Calculated properties

r2SCAN+D3(BJ)+SOC gives a (110)-oriented Cs3IrH6 surface in Fm-3m (6.3 Å thick film) an electron affinity χ of 0.81 eV.

PBEsol gives a (110)-oriented FeGeO3 clinopyroxene surface (13.0 Å thick film) a surface formation energy of 0.77 J/m2.

LDA predicts that Sr5Ta4O15 in P-3m1 (remark: doubtful: it includes the strain energy of another functional's geometry) has a ΔE_f of -3.62 eV atom⁻¹.

PET-MAD-S 1.6 (machine-learned potential) gives Sn2Ge8Se5STe4 in Amm2 a ΔE_f of -0.13 eV atom⁻¹.

HSE06 predicts that Se substituting for P in KZnP in P63/mmc (1 in 8) (remark: doubtful) has a cell spin magnetic moment of 0.500 μ_B and a largest single-site spin moment (m_max) of 0.021 μ_B.

PET-OMAD-S (machine-learned potential) predicts that ScInN2 in Pmc21 has a K_0 of 136 GPa.

r2SCAN+SOC predicts that Pt5AlSn in P4/mmm has a density of states within about 0.4 eV of the Fermi energy of 0.472 states/eV per atom.

r²SCAN gives the (110) surface of Ta5Fe in P4/mmm (6.7 Å film) a density of states within about 0.2 eV of the Fermi energy of 1.028 states/eV per atom, a degree of spin polarisation around E_F of -16.77 % and a largest single-site spin moment (m_max) of 2.004 μ_B.

r²SCAN predicts that iridium incorporated on the silicon sublattice in beta-cristobalite SiO2 in I-42d (1 in every 16 substituted) has a calculated largest E_g near the Fermi energy of 2.002 eV and a calculated electronic gap between occupied and empty levels of 1.571 eV. Measurements on undoped SiO2 (quartz, P3121) find a band gap of 9.0 eV (approximate).

HSE06 predicts that a neutral Sc vacancy (site 2 of 3) in Sc4InBiO in P21/m (28-atom cell, from the pure elements) (remark: doubtful: it includes the strain energy of another functional's geometry) has a formation energy E_f of 0.77 eV.

r2SCAN+SOC gives aluminum incorporated on the zinc sublattice (site 1 of 3) in CdZnTe2 in P1 (1 in every 6 substituted) a calculated largest E_g near the Fermi energy of 1.054 eV and a calculated electronic gap between occupied and empty levels of 0.000 eV.

N12 gives RbMnSe2 in I-4m2 a density of states within about 0.2 eV of the Fermi energy of 0.505 states/eV per atom, a mean Fermi velocity ⟨v_F⟩ of 2.935 10⁵ m/s, a degree of spin polarisation around E_F of 93.43 % and a largest single-site spin moment (m_max) of 3.556 μ_B.

vdW-DF3-opt1 gives a neutral Au vacancy (site 4 of 4) in Au8Cu3 in C2/m (33-atom cell, Cu-rich) (remark: doubtful: it includes the strain energy of another functional's geometry) a formation energy E_f of 0.86 eV.

r²SCAN predicts that a (110)-oriented Heusler MnPd2In surface (8.9 Å thick film) has a calculated electronic band gap of 0.00 eV.

PBEsol predicts that a film with its surfaces parallel to the (11-20) planes of SrAu2AgAl2 (film thickness ~9 Å) has an a of 7.366 Å, a cell length b of 7.637 Å, an average distance from each atom to its closest neighbor of 2.703 Å and a thickness between the outermost atoms of 6.702 Å.

PBEsol gives the (010) surface of Cs4IrO4 in C2/m (10.0 Å film) a largest single-site spin moment (m_max) of 1.030 μ_B.